Simulation summary

1. Co3CuAl4 (space group P4/mmm), under uniaxial strain of +2.4% in the [100] direction: OFR2 density of states N(E) averaged over approximately E_F ± 0.2 eV 0.436 states/eV per atom
2. LaPt4Si (space group Cmmm): MACE-MPA-0 (machine-learned potential) softest optical mode frequency at q = 0 (negative if unstable) 26.74 cm⁻¹
3. YScTi2V2Ir4 (space group C222), biaxially strained by -1.5% in the (001) plane: MVS density of states N(E) averaged over approximately E_F ± 0.2 eV 0.656 states/eV per atom
4. TaW2Al5 (space group P4/mmm): r2SCAN density 9.190 g/cm3, mean distance to the closest neighbouring atom 2.753 angstrom, unit-cell edge length a 3.893 angstrom, c lattice constant 8.148 angstrom, average distance from the Ta site to its 12 nearest neighbors 2.812 angstrom
5. LaY2Co2B2O3 (space group I4/mmm), +1% biaxial strain in the (001) plane: r2SCAN density of states N(E) averaged over approximately E_F ± 0.2 eV 0.290 states/eV per atom, E(ε) − E(0) 2.506 meV atom⁻¹, average in-plane normal stress (+ tensile, − compressive) 3.273 GPa
6. CoAgAl6 (space group P-6m2): PBEsol density of states N(E) averaged over approximately E_F ± 0.2 eV 0.516 states/eV per atom
7. Ni2GeO4 (space group Fd-3m): PBEsol maximum local spin moment 1.538 Bohr magnetons [measured: ordered moment = 2.2 μB (spinel, for Ni, neutron diffraction)]
8. Ni3Co4Ga (space group P4/mmm): PET-OMat-S (machine-learned potential) formation enthalpy -0.05 eV per atom